DFT results

reaction Ru(C6H6)(chd)* → Ru(C6H6)* + chd* on Ru(0001) precovered with 7.5 NH per nm², 1.59 nm² cell, chd: 1,3-cyclohexadiene; harmonic transition-state theory on optB88-vdW//rev-vdW-DF2 (remark: the same calculation in rev-vdW-DF2 missed its lab check on clean surfaces' barriers; DFT didn't follow the whole path; may be too fast, as any rise to the separated fragments isn't counted); lg(k_fwd/s⁻¹) at 200 °C: -8.8; lg(k_fwd/s⁻¹) at 300 °C: -4.9; lg(k_fwd/s⁻¹) at 400 °C: -2.2; base-10 logarithm of the reaction probability per incident gas molecule at 300 °C, if not blocked by the layer: -13.8
the reaction Mo(CH3)Br3* + H* → MoBr3* + CH4* on Mo(110); harmonic transition-state theory on r2SCAN+rVV10//rev-vdW-DF2 (remark: the same calculation in rev-vdW-DF2 missed its lab check on barriers; the path may rise further; only an estimate, as no saddle converged; a reactant or product has no intact minimum); log10(kf/s⁻¹) at 200 °C, per site at unit coverages: 1.5; log10(kf/s⁻¹) at 300 °C, per site at unit coverages: 3.7; log10(kf/s⁻¹) at 400 °C, per site at unit coverages: 5.2